Calculations on an In atom (bonded to 5 O; 3.79 Å from the defect) at an O vacancy (charge 0; the missing O was bonded to 3 In; nearest metals In at 1.7 Å, In at 1.8 Å, In at 2.1 Å, In at 3.5 Å and In at 3.8 Å) in amorphous In-Zn mixed oxide with a molar In-to-Zn ratio of 5:1 with r2SCAN (remark: not checked against measurements; a learned potential made the glass; it may ionize in a larger cell; with the core hole its sign may differ) yield an initial-state ΔBE(In 1s) vs. the In mean in the defect-free film of -0.29 eV and an initial-state In 1s core-level shift (CLS) from the same atom's binding energy in the pristine structure of 0.06 eV.
With r²SCAN on HSE06 geometries, we obtain for the Mg_Si–B_Si pair in 4H-carborundum (4H polytype, charge -1, spin 1, on the quasi-cubic site of Si and the quasi-cubic site of Si, about C1 symmetry, nucleus: Si with 4 C at 1.88 to 1.90 Å, 1.88 Å from the atom with the most spin) (remark: the ground state is unsure) a spin-up minus spin-down electron count in the atom's Voronoi cell of 0.004 electrons.
Calculations on a molecule of O₂ occupying an interstice in an amorphous oxide of In and Ga in the atomic ratio 3:1 (at a site beside a void where it rests at charge 0 as a triplet O2 molecule, with O bonded to no metal, and O bonded to no metal) with HSE06 (relaxed in HSE06) (remark: a learned potential made the glass; not checked against measurements, and a related check on crystals missed; one site in one model) yield a correlation energy U of 0.22 eV.
With PBEsol, we obtain for Ti diffusion along the coincidence interface of Ru(0001) with Si-terminated 3C-SiC(111) (matched at 4:3 surface cells, rotated by 30°, SiC strained by 1.4% and 1.4%) (remark: the same calculation in r2SCAN missed its lab check; an idealized interface) a migration energy of the Ti–vacancy pair on Ru sites along [21̄1̄0] of 2.52 eV, a migration energy of the Ti–vacancy pair on Ru sites along [011̄0] of 2.52 eV, a Ti interstitial/interstitialcy migration energy, [21̄1̄0] direction of 1.80 eV and a Ti interstitial/interstitialcy migration energy, [011̄0] direction of 1.80 eV.